Simulation summary

## tetragonal perovskite CdRbF3
r2SCAN results
atomic volume: 17 Å^3/atom